DFT results

At the DFT-r2SCAN level, Si (silicon) (space group No. 227) (under (111)[$\bar{1}$$\bar{1}$2] shear, all other stress components relaxed) shows a shear-induced dilatation at 1.4% shear strain of 0.0 %, a shear-induced dilatation at 3.5% shear strain of 0.0 %, a shear-induced dilatation at 7% shear strain of -0.1 %, a shear-induced dilatation at 10.5% shear strain of -0.2 %, a shear-induced dilatation at 14% shear strain of -0.3 % and a shear-induced dilatation at 17.5% shear strain of -0.6 %.
According to DFT-r2SCAN, GaAs (space group F-43m) (under a constant hydrostatic tension of 2 GPa, in tension along [100], other stresses relaxed, stress and strain counted from the hydrostatic state) has a volume strain ε$_V$ in tension at ε = 1% of 0.4 %, a volume strain ε$_V$ in tension at ε = 2.5% of 1.2 %, a volume strain ε$_V$ in tension at ε = 5% of 2.4 %, a volume strain ε$_V$ in tension at ε = 7.5% of 3.8 %, a volume strain ε$_V$ in tension at ε = 10% of 5.4 % and a volume strain ε$_V$ in tension at ε = 12.5% of 7.0 %.
According to DFT-r2SCAN, an ordered alloy with Y on 1 of 4 Al sites in AlN (space group P63mc) (wurtzite structure, neutral Al3YN4 cell of symmetry P3m1, Y fills whole (0001) planes, in tension along [0001], other stresses relaxed) has a volume strain ε$_V$ in tension at ε = 15% of 10.6 %, a volume strain ε$_V$ in tension at ε = 16.2% of 12.0 % and a volume strain ε$_V$ in tension at ε = 17.5% of 13.8 %.